## BaCu₆As₂ (P4/mmm, #123)
DFT-r2SCAN results
ε′(633 nm): 0.50
imaginary part of the relative permittivity at 633 nm: 14

## La₅Rh₂Sb (I4/mcm, #140)
DFT-r2SCAN results
5d orbital population per La atom (occupied states): 2.1
mean energy of the filled lanthanum 5d states measured from the Fermi level: -1.92 eV
4f orbital population per La atom (occupied states): 0.2
mean energy of the filled lanthanum 4f states measured from the Fermi level: -1.72 eV
4d orbital population per Rh atom (occupied states): 8.3
mean energy of the filled rhodium 4d states measured from the Fermi level: -2.53 eV

## Fe₃Rh₄Si (I4/mmm, #139)
DFT-r2SCAN results
remark: metallic, and in good metals electrons carry most of the heat
bulk-to-shear modulus ratio: 2.49
longitudinal sound velocity: 5.93 km/s
transverse acoustic velocity: 3.03 km/s
mean sound speed: 3.40 km/s
T_Debye: 429 K
minimum lattice thermal conductivity: 1.2 W/m·K

## ZnAlAsSe (R3m)
DFT-r2SCAN results
average net Bader charge per Zn atom: 0.76 e
average net Bader charge per Al atom: 2.12 e
average net Bader charge per As atom: -1.80 e
average net Bader charge per Se atom: -1.08 e

## Fr₂H₂Po (C2/c, #15)
r²SCAN+rVV10 results
energy separation between the two highest valence bands: 0.00 eV

## La₁₂Fe₃In₂ (I4/mmm, #139)
DFT-r2SCAN results
5d orbital population per La atom (occupied states): 2.2
mean energy of the filled lanthanum 5d states measured from the Fermi level: -1.33 eV
4f orbital population per La atom (occupied states): 0.1
mean energy of the filled lanthanum 4f states measured from the Fermi level: -0.99 eV
3d orbital population per Fe atom (occupied states): 6.6
mean energy of the filled iron 3d states measured from the Fermi level: -2.60 eV

## CrCoNi₁₄ (Amm2, #38)
DFT-r2SCAN results
ΔH_f: 0.0 eV atom⁻¹

## YbGa₂Al₂ (I4/mmm, #139)
DFT-r2SCAN results
V_zz(Ga): 0.47 ×10²¹ V/m²
quadrupole asymmetry parameter for gallium: 0.00
absolute value of eQV_zz/h at the gallium nucleus: 1.96 MHz
frequency of the uppermost Ga NQR line: 0.979 MHz
V_zz(Al): -1.17 ×10²¹ V/m²
quadrupole asymmetry parameter for aluminum: 0.00

## LaMg₉Pd₂ (I4₁/amd, #141)
DFT-r2SCAN results
absorptive part of the interband relative permittivity at 0.5 eV: 120
absorptive part of the interband relative permittivity at 0.75 eV: 57
absorptive part of the interband relative permittivity at 1 eV: 44
absorptive part of the interband relative permittivity at 1.25 eV: 31
absorptive part of the interband relative permittivity at 1.5 eV: 26
absorptive part of the interband relative permittivity at 2 eV: 13

## Nd2MgFeO6 (P21/c)
r²SCAN+U results
nearest-neighbour Fe–O distance: 1.86 Å
nearest-neighbour Mg–O distance: 2.00 Å
nearest-neighbour Nd–O distance: 2.37 Å

## Ti4CuN2 (Cmcm)
DFT-r2SCAN results
average net Bader charge per Ti atom: 1.38 e
average net Bader charge per Cu atom: -1.70 e
average net Bader charge per N atom: -1.91 e

## Ta6Fe7 (R-3m)
DFT-r2SCAN results
5d orbital population per Ta atom (occupied states): 4.1
mean energy of the filled tantalum 5d states measured from the Fermi level: -2.36 eV
3d orbital population per Fe atom (occupied states): 6.7
mean energy of the filled iron 3d states measured from the Fermi level: -2.62 eV

## LiNi₄Cd (F4̄3m, #216)
DFT-r2SCAN results
plasma energy ħω_p: 4.29 eV
Fermi velocity v_F (rms): 3.98 ×10⁵ m/s
ρ_0λ product: 11.5 ×10⁻¹⁶ Ω m²
spin polarisation of the current: 6 %

## La₂Rh₂Zn (C2/c, #15)
DFT-r2SCAN results
5d orbital population per La atom (occupied states): 2.3
mean energy of the filled lanthanum 5d states measured from the Fermi level: -2.33 eV
4f orbital population per La atom (occupied states): 0.2
mean energy of the filled lanthanum 4f states measured from the Fermi level: -2.00 eV
4d orbital population per Rh atom (occupied states): 8.4
mean energy of the filled rhodium 4d states measured from the Fermi level: -2.43 eV

## ScMg₂Au (Cmcm, #63)
DFT-r2SCAN results
450 nm reflectance: 52 %
550 nm reflectance: 66 %
633 nm reflectance: 67 %
650 nm reflectance: 68 %

## Sc₂HfIr₃ (Cmmm, #65)
DFT-r2SCAN results
absorption cross section per unit volume of a small sphere in water from 400 to 700 nm: 17 μm²/μm³
absorption cross section per unit volume of a small sphere in water from 700 to 1350 nm: 4.0 μm²/μm³

## KCuRu2O8 (R-3)
DFT-HSE06 results
calculated E_g (direct): 0.42 eV

## KAcZnS3 (P21/m)
r²SCAN+rVV10 results
ΔH_f: -1.7 eV atom⁻¹

## La₅YAl₆ (Immm, #71)
DFT-r2SCAN results
5d orbital population per La atom (occupied states): 2.3
mean energy of the filled lanthanum 5d states measured from the Fermi level: -1.91 eV
4f orbital population per La atom (occupied states): 0.2
mean energy of the filled lanthanum 4f states measured from the Fermi level: -1.03 eV
4d orbital population per Y atom (occupied states): 2.1
mean energy of the filled yttrium 4d states measured from the Fermi level: -1.95 eV

## Sc₃RhIn₃Ge₂ (P6̄2m, #189)
DFT-r2SCAN results
V_zz(In): -13.7 ×10²¹ V/m²
quadrupole asymmetry parameter for indium: 0.42
absolute value of eQV_zz/h at the indium nucleus: 256 MHz
frequency of the uppermost In NQR line: 42.1 MHz
V_zz(Ge): -7.14 ×10²¹ V/m²
quadrupole asymmetry parameter for germanium: 0.00

## SrPbGeS4 (P21/m)
r²SCAN+rVV10 results
energy separation between the two highest valence bands: 0.18 eV

## La₂Pd₄ZnAs₃ (P4̄m2, #115)
DFT-r2SCAN results
5d orbital population per La atom (occupied states): 2.1
mean energy of the filled lanthanum 5d states measured from the Fermi level: -2.64 eV
4f orbital population per La atom (occupied states): 0.2
mean energy of the filled lanthanum 4f states measured from the Fermi level: -1.99 eV
4d orbital population per Pd atom (occupied states): 9.3
mean energy of the filled palladium 4d states measured from the Fermi level: -3.49 eV

## Zr₆MnIr₅ (Cmmm, #65)
DFT-r2SCAN results
ΔH_f: -0.7 eV atom⁻¹

## SrPd₃Sn (Imma, #74)
DFT-r2SCAN results
absorptive part of the interband relative permittivity at 3 eV: 9.8
absorptive part of the interband relative permittivity at 5 eV: 4.2

## Zr6MoAu (I4/mmm)
DFT-r2SCAN results
absorptive part of the interband relative permittivity at 0.5 eV: 97
absorptive part of the interband relative permittivity at 0.75 eV: 64
absorptive part of the interband relative permittivity at 1 eV: 40
absorptive part of the interband relative permittivity at 1.25 eV: 36
absorptive part of the interband relative permittivity at 1.5 eV: 31
absorptive part of the interband relative permittivity at 2 eV: 26

## Hf₄ZrCo₅ (P4/mmm, #123)
DFT-r2SCAN results
mean atomic volume: 16 Å^3/atom

## Y₄Fe₇Ge₆ (Im3̄m, #229)
DFT-r2SCAN results
average net Bader charge per Y atom: 1.62 e
average net Bader charge per Fe atom: -0.09 e
average net Bader charge per Ge atom: -0.98 e

## Y₃PdAl₂ (P4/mmm, #123)
DFT-r2SCAN results
N(E_F): 0.36 per eV per atom

## MnPdCl₆ (P3̄1m, #162)
r²SCAN+U+rVV10 shifted to the HSE06 gap results
calculated energy difference ΔE (absorption onset minus band gap): 0.01 eV
E_onset (direct absorption, α = 10/μm): 2.76 eV
direct absorption coefficient at 589 nm: 6.6 per μm
ideal PCE at 0.5 μm absorber thickness (direct transitions only): 18.3 %

## Zr₃Cu₂Zn (Fd3̄m, #227)
DFT-r2SCAN results
number of interstitial electrons per formula unit: 0.09

## LuAu₄ (I4/m, #87)
DFT-r2SCAN results
shear elastic modulus: 36.8 GPa
modulus of elasticity: 101 GPa
Poisson ratio: 0.38
calculated density: 17.2 g/cc
bulk modulus (K): 135 GPa
universal anisotropy index A^U: 1.1

## Fe₅Co₃ (P4/mmm, #123)
DFT-r2SCAN results
CIELAB lightness L*: 78
CIELAB red-green coordinate a*: 2
CIELAB b*: 0.00
CIELAB chroma C*: 2